First-principles data

When the reaction Hf(NMe2)4 → C8H23HfN4* + H* (by C-H scission; Hf(NMe2)4 = tetrakis(dimethylamido)hafnium) at a full inhibitor layer of octylphosphonic acid (bound by OctPO3H2 → PC8H18O3* + ½ H2; 5.4 per nm²), less one molecule per cell, on clean Cu(111) (1.48 nm² cell) is calculated with optB88-vdW//r2SCAN+rVV10 (remark: not checked against measurements; from a constrained structure, not a true saddle; the inhibitors move aside, over an unknown barrier; the reference layer relaxed to a lower form), the TS energy relative to separated reactants is 4.21 eV and the activation barrier relative to the adsorbed state is 4.92 eV.
When the reaction O-H* + ZrCp(NMe2)3 → O-Zr(C5H5)(NMe2)2* + HNMe2 (ZrCp(NMe2)3 = (cyclopentadienyl)tris(dimethylamido)zirconium) at a full inhibitor layer of (dimethylamino)trimethylsilane (bound by SiMe3(NMe2) + H* → SiC3H9* + C2H7N; 2.8 per nm²), less one molecule per cell, on amorphous SiO2 surface with an OH density of 4.1 nm⁻² (1.45 nm² cell) is calculated with HSE06-D3(BJ)//r2SCAN+rVV10 (remark: not checked against measurements; an unconfirmed saddle; one patch of a glass that a learned potential made; the slab has a lower form), the TS energy relative to separated reactants is -0.60 eV and the activation barrier relative to the adsorbed state is 0.25 eV.
We ran rev-vdW-DF2//r2SCAN+rVV10 on the reaction [C4H9S]* + MoF6 → F* + [C4H9S]MoF5* at a full inhibitor layer of butanethiol (bound by BuSH → C4H9S* + ½ H2; 6.1 per nm²) on clean W(110) (1.48 nm² cell) (remark: not checked against measurements; the top may be a constrained point on the way into the layer) and found that its TS energy relative to separated reactants is 1.27 eV.
We ran optB88-vdW//r2SCAN+rVV10 on the reaction O-H* + Ru(EtCp)2 → O-Ru(EtCp)* + EtCpH (Ru(EtCp)2 = bis(ethylcyclopentadienyl)ruthenium) at a full inhibitor layer of (dimethylamino)trimethylsilane (bound by SiMe3(NMe2) + H* → SiC3H9* + C2H7N; 2.7 per nm²), less one molecule per cell, on amorphous MoO3 surface bearing 4.1 OH groups per square nanometer, a model of the native oxide on Mo metal (1.46 nm² cell) (remark: not checked against measurements; a lower path may exist; from a constrained structure, not a true saddle; one patch of a glass that a learned potential made) and found that its TS energy relative to separated reactants is 0.78 eV, its activation barrier relative to the adsorbed state is 2.30 eV and its transition-state energy difference between the inhibited and uninhibited surfaces (inhibited − uninhibited, each at its best site) is 1.15 eV.
When the reaction Mn(EtCp)2 → Mn(EtCp)* + EtCp* (Mn(EtCp)2 = bis(ethylcyclopentadienyl)manganese) on bare TiN(100) (1.16 nm² cell) is calculated with r2SCAN+rVV10 (remark: this method missed its lab check on barriers; a higher saddle may lie on the way; a lower path may exist; a structure isn't fully relaxed; crowded by its periodic images; the gas's spin state is unsure), the TS energy relative to separated reactants is -1.79 eV.
When the reaction Co(CO)3(NO) → Co(CO)3* + NO* at a full inhibitor layer of (dimethylamino)trimethylsilane (bound by SiMe3(NMe2) → SiC5H14N* + ½ H2; 1.9 per nm²) on bare Ru(0001) (1.57 nm² cell) is calculated with r2SCAN+rVV10 (remark: not checked against measurements; from a constrained structure, not a true saddle; the inhibitors move aside, over an unknown barrier; the top may be a constrained point on the way into the layer), the TS energy relative to separated reactants is 0.25 eV and the transition-state energy difference between the inhibited and uninhibited surfaces (inhibited − uninhibited, each at its best site) is 3.98 eV.
When the reaction MoCl5 → MoCl5* (between the inhibitors) at a full inhibitor layer of butanal (bound by butanal → C4H7O* + ½ H2; 6.1 per nm²), less one molecule per cell, on clean Co(0001) (1.47 nm² cell) is calculated with rev-vdW-DF2//r2SCAN+rVV10 (remark: not checked against measurements; the inhibitors move aside, over an unknown barrier; the reference layer relaxed to a lower form; the top may be a constrained point on the way into the layer), the TS energy relative to separated reactants is -0.50 eV.
When the reaction Hf(NMe2)4 → Hf(NMe2)3* + NMe2* (Hf(NMe2)4 = tetrakis(dimethylamido)hafnium) on distorted bare cubic TaN(100) surface (1.54 nm² cell) is calculated with RPBE//r2SCAN+rVV10 (remark: r2SCAN+rVV10 missed its lab check on barriers; a structure isn't fully relaxed; its electronic state is in doubt; the ideal slab's distortion is peculiar to this cell), the TS energy relative to separated reactants is 0.49 eV.